DFT results

compound & symmetry & system & method & Curie temperature from linear response [K] & experiment \\
\hline
TiNiSi-type MnNiSi & - & transition: Curie & r2SCAN linear response, Monte Carlo & 862 & Curie temperature = 615 K (TiNiSi type) \\
CsCoFeO$_4$ & I$\bar{4}$ & transition: Curie & r2SCAN linear response, Monte Carlo & 1581 & - \\